Simulation summary

With HSE06, we obtain for the (1 0 0) surface of WTiO4 in P21212 (9.3 Å film) (remark: doubtful: this k-mesh is coarse for a metal) an electron affinity of 5.2 eV.

Calculations on a (110)-oriented film of Sr2V2O7 (about 12 Å thick (on the ordered crystal's own axes), with S for the outermost O) with HISS yield an electron affinity of 3.6 eV.

With HSE06, we obtain for a sheet of 14H-PbI2 in P3m1 (4 layers) an electron affinity of 3.7 eV.

Calculations on a neutral bismuth monovacancy (VBi) in a sheet of BiRhBr6 (32-atom cell) with HSE03 yield an electron affinity of 6.7 eV.

With PBEsol, we obtain for the (1 0 0) surface of Cs3H2F in I4/mmm (6.5 Å film) an electron affinity of 1.1 eV.

With sX-LDA, we obtain for the (0 0 1) surface of CsInBr2 in C2/c (10.0 Å film) an electron affinity of 2.2 eV.

With r2SCAN, we obtain for the (0 1 0) surface of Na2TlAs in P21/m (6.8 Å film) an electron affinity of 2.8 eV.

With r2SCAN, we obtain for a 2D slab of ordered InTe0.5Se0.5 in P63mc (2 layers) (remark: doubtful) an electron affinity of 4.7 eV.

With HISS, we obtain for the (0 1 0) surface of BaPdO3 in C2/m (11.3 Å film) an electron affinity of 3.2 eV.

Measurements on HfO2 (phase not stated) find an electron affinity of 2.7 eV. Calculations on the (0 1 0) surface of HfO2 in Pmn21 (10.2 Å film) with r2SCAN yield an electron affinity of 3.9 eV.

Calculations on the (10-10) surface of Cs2SrMnBr6 in P-3m1 (20.0 Å film) with SOGGA yield an electron affinity of 2.8 eV.

Calculations on the (001) surface of TlTaSe3 in Pnma (14.7 Å film) with r2SCAN yield an electron affinity of 4.7 eV.